With RPBE ΔSCF on r2SCAN+rVV10 geometries, we obtain for a surface Co atom (bonded to 9 Co, and to Cl of the adsorbate; 0.1 Å above the adsorbate-free surface's top heavy atom; one of 3 alike) beside the adsorbed product of the step MoO2Cl2 → MoO2Cl* + Cl* on bare Co(0001) (coverage 1.19 per nm²) (remark: its lab check passed, but had no case like this; the product may have lower forms; about the mean of a spin-split line) a ΔE<sub>B</sub>(Co 2p3/2) relative to the substrate line of -0.21 eV.